DFT results

According to ωB97M-V//ωB97X-D3(BJ), the gas-phase dissociation SbH2(NMe2)⁻ → SbH(NMe2)⁻ + H (remark: not checked against measurements; the ion is at best metastable) has a 0 K dissociation energy of 1.26 eV.
At the r²SCAN+rVV10 level, layered hexagonal (held flat) Al0.75Sc0.25N with Y on 16.7% of the cation sites (clamped to the wurtzite phase's (0001) plane at -3% biaxial strain, one quasi-random Al28Sc12Y8N48 cell) shows a cell volume normalized per cation site of 21.76 Å3, an axial ratio of 1.463 and a σin-plane, mean (+ tensile, − compressive) of -32.9 GPa.